| compound | symmetry | case | method | result |
|---|---|---|---|---|
| Fe2Sb3 | R-3c | (0001) plane strained biaxially by +1.5% | DFT-PBEsol | DOS within ~0.2 eV of EF 0.770 states/eV per atom; spin polarization near EF -25.85 %; largest local magnetic moment (spin contribution) 0.542 μB; MAE per atom (> 0 for easy axis) 0.040 meV per atom; uniaxial magnetocrystalline anisotropy constant Ku (positive for easy axis) 0.341 MJ/m³; M_orb for the most magnetic atomic species 0.029 μB |
| Cr7Ru | I4/mmm | - | DFT-PBEsol | DOS within ~0.2 eV of EF 1.007 states/eV per atom; spin polarization near EF 15.20 %; largest local magnetic moment (spin contribution) 0.492 μB |
| LuFeGe2 | Cmcm | -1.5% biaxial strain in the (001) plane | DFT-PBEsol | DOS within ~0.2 eV of EF 0.804 states/eV per atom; E_strained − E_unstrained 2.154 meV per atom; avg. in-plane stress (+ = tension) -1.531 GPa |
| InPdCoSb | Pmn2_1 | - | DFT-PBEsol | DOS within ~0.2 eV of EF 0.503 states/eV per atom |
| ReVTe4 | Cm | at 4 gigapascals | HSE06+D3(BJ) | DOS within ~0.2 eV of EF 0.247 states/eV per atom |
| Pt3CaSi2 | P6/mmm | - | BLYP | DOS within ~0.2 eV of EF 0.596 states/eV per atom; modulus of rigidity (Hill average) 23.50 GPa; modulus of elasticity (Hill average) 66.25 GPa; elastic constant C11 128.8 GPa; elastic constant C12 104.9 GPa; elastic constant C13 109.4 GPa |
| PtPdLa2Ge2N2 | P-4m2 | - | DFT-r2SCAN | DOS within ~0.2 eV of EF 0.395 states/eV per atom |
| SnSc2N3 | P-3m1 | - | DFT-HSE06 | DOS within ~0.2 eV of EF 0.182 states/eV per atom |